Q: What does r2SCAN+rVV10 give for a free-standing (110) film of 3 cation layers cut from polar orthorhombic (Pmn21) HfO2 (indexed on a 3.4 × 5.1 × 3.8 Å cell, bare) (remark: not checked against measurements)?
A: The polar displacement ratio u_mid/u_bulk (mid-film component along u_bulk) is 104 %, the magnitude of the lateral cation–anion polar displacement at the film's mid-thickness is 0.327 Å and the mid-film cation–anion polar displacement (out-of-plane magnitude) is 0.000 Å.

Task: estimate the r2SCAN+rVV10 result for a vacuum-separated ZrO2 (100) slab containing 6 cation planes and constructed from the non-centrosymmetric orthorhombic structure (space group Pca2_1) (polar c axis, 1 NH substituting for O per face in a 26 Å² surface cell) (remark: not checked against measurements).
Answer: polar displacement ratio u_mid/u_bulk (mid-film component along u_bulk) 75 %, magnitude of the lateral cation–anion polar displacement at the film's mid-thickness 0.219 Å and mid-film cation–anion polar displacement (out-of-plane magnitude) 0.000 Å

Q: What does r2SCAN+rVV10 give for a vacuum-separated Hf0.5Zr0.5O2 (101) slab containing 6 cation planes and constructed from the non-centrosymmetric orthorhombic structure (space group Pca2_1) (polar c axis, alternating Hf/Zr planes, 1 × (F⁻ added to the positive face, O → F on the negative face) per 37 Å² surface cell) (remark: not checked against measurements)?
A: The polar displacement ratio u_mid/u_bulk (mid-film component along u_bulk) is 104 %, the magnitude of the lateral cation–anion polar displacement at the film's mid-thickness is 0.205 Å and the polar cation shift u⊥ w.r.t. anions (film center, toward the + face) is 0.221 Å.

Task: estimate the r2SCAN+rVV10 result for a freestanding (11-20)-oriented film of wurtzite AlN (P63mc, 7 cation layers thick) (uncovered surfaces) (remark: not checked against measurements).
Answer: polar displacement ratio u_mid/u_bulk (mid-film component along u_bulk) 102 %, magnitude of the lateral cation–anion polar displacement at the film's mid-thickness 0.598 Å and mid-film cation–anion polar displacement (out-of-plane magnitude) 0.000 Å